PBEsol on HSE06 geometries gives Nb$_{\mathrm{Hf}}$-Y$_{\mathrm{Hf}}$ in m-hafnium oxide (charge -1, spin 1/2, about C1 symmetry, nucleus: Y with 7 O at 2.17 to 2.36 Å, part of the defect, 3.3 Å from the atom with the most spin) (remark: hardly checked against measurements for such a metal; the isotropic part lacks core polarization) a ⁸⁹Y Fermi contact coupling a$_{iso}$ of -1.37 MHz and a ⁸⁹Y uniaxial hyperfine constant (A∥ − a$_{iso}$)/2 of -0.17 MHz.
r2SCAN on r2SCAN+rVV10 geometries predicts that the adsorbed product of the step O-H* + O-Hf(OH)3* → (O)2Hf(OH)2* + H2O (earlier: HfCl4 binds at O-H and loses Cl as HCl, then H2O replaces the grafted group's Cl with OH, releasing HCl (three times)) on hydroxylated α-Al2O3(0001), with 15.3 bridging OH per nm² (coverage 0.73 per nm²) (remark: the product may have lower forms) has a vacuum-level shift upon adsorption (vs. the adsorbate-free surface) of 0.09 eV.
PBE0-D3(BJ)//ωB97X-D3(BJ) gives the gas-phase protolysis Rh(C2H4)2(acac) + PH3 → Rh(C2H4)2(PH2) + Hacac (Hacac: acetylacetone (enol), acac: acetylacetonate) (remark: the same calculation in ωB97M-V missed its lab check on activation energies; the saddle lies below the separated products) an enthalpic barrier at 298 K from infinitely separated reactants along the singlet reaction path of 58.1 kJ mol⁻¹.
r2SCAN+rVV10 on rescaled r2SCAN geometries predicts that F migration by the interstitial mechanism in Nb2N (space group P-31m) (remark: not checked against measurements; the barrier for three-dimensional diffusion is at rougher settings; one hop wasn't confirmed by a DFT saddle, so a barrier may be higher) has a classical energy barrier to three-dimensional migration (no ZPE) of 1.35 eV and a migration energy E$_{m}$ for three-dimensional diffusion including r2SCAN ZPE of 1.33 eV.